DFT results

Task: estimate the PBEsol on r2SCAN geometries result for Ru on Ti's site in amorphous Ti47N33O20 (mean over sites) (remark: not checked against measurements; a learned potential made the glass; sites were chosen for an easy hop of the host's atom).
Answer: binding energy of the solute–V_Ti pair at neighbouring sites (positive = bound) -0.26 eV and vacancy-assisted diffusion activation energy measured from the Ti self-diffusion value (difference of migration barriers, less the binding to the vacancy) 0.12 eV